Simulation summary

When In4SSeTe4 in #12 (4 GPa) is calculated with DFT-LDA, the mean density of states in a window of roughly ±0.2 eV centred on E_F is 0.386 states/eV per atom.
When VTiO4 in #65 ([010] axis strained uniaxially by -1%) is calculated with DFT (PBE), the mean density of states in a window of roughly ±0.2 eV centred on E_F is 0.513 states/eV per atom, the spin polarization around the Fermi energy is 99.77 %, the maximum atom-resolved spin moment is 0.952 μB, the strain energy E_s is 1.421 meV per atom and the uniaxial stress (tension positive) is -3.913 GPa.